Simulation summary

* MgVGe in P4/nmm, at 4 GPa: DFT-PBEsol (remark: without LO-TO splitting) highest-frequency Γ mode without LO–TO splitting 316 cm^-1
* RbYSTe in R3m, on the lattice of CsYSTe: HISS (remark: without LO-TO splitting) highest-frequency Γ mode without LO–TO splitting 238 cm^-1
* cubic Ti$_{6}$PdPt in Pm-3, +0.75% biaxial strain in the (110) plane: DFT-HSE06 (remark: without LO-TO splitting) highest-frequency Γ mode without LO–TO splitting 299 cm^-1
* orthorhombic Ru$_{2}$CuAl$_{3}$ in Cmmm: DFT-HSE06 (remark: without LO-TO splitting) highest-frequency Γ mode without LO–TO splitting 392 cm^-1
* trigonal Co$_{2}$Zn$_{2}$Ge in P-3m1: DFT-r2SCAN (remark: without LO-TO splitting) highest-frequency Γ mode without LO–TO splitting 292 cm^-1
* tetragonal BaSr$_{3}$Ni$_{4}$Si$_{4}$ in I4mm, +0.75% biaxial strain in the (100) plane: DFT-PBEsol (remark: without LO-TO splitting) highest-frequency Γ mode without LO–TO splitting 359 cm^-1
* orthorhombic ZrTi$_{3}$N$_{2}$ in Imma: DFT-r2SCAN (remark: without LO-TO splitting) highest-frequency Γ mode without LO–TO splitting 626 cm^-1
* tetragonal Y$_{3}$Zn$_{2}$Ga in P4/mmm: PET-OMat-S (machine-learned potential) (remark: without LO-TO splitting) highest-frequency Γ mode without LO–TO splitting 152 cm^-1
* monoclinic Ba$_{2}$LuWO$_{6}$ in C2/m: PET-OMAD-S (machine-learned potential) (remark: without LO-TO splitting) highest-frequency Γ mode without LO–TO splitting 752 cm^-1
* monoclinic Ba$_{2}$BiSbO$_{6}$ in C2/m, +3% uniaxial strain along [100]: DFT-r2SCAN (remark: without LO-TO splitting) highest-frequency Γ mode without LO–TO splitting 677 cm^-1
* tetragonal MoRhPt in I4mm: DFT-PBEsol (remark: without LO-TO splitting) highest-frequency Γ mode without LO–TO splitting 253 cm^-1
* tetragonal Cd$_{2}$ZnSeTe$_{2}$ in I-4m2: PBEsol+D3 (remark: without LO-TO splitting) highest-frequency Γ mode without LO–TO splitting 192 cm^-1